First-principles data

At the r2SCAN meta-GGA level, hexagonal C2GaHf4In in No. 187 shows a calculated energy gap of 0.00 eV.
At the G0W0 with spin-orbit coupling level, cubic Al2Au2O5Sr3 in No. 199 shows a calculated energy gap of 2.87 eV.
At the r2SCAN+rVV10 level, trigonal AsInSe2Zn2 in No. 156 shows a calculated energy gap of 0.70 eV.
According to HSE06 hybrid DFT, orthorhombic MgTe2 in No. 58 has a calculated energy gap of 1.41 eV.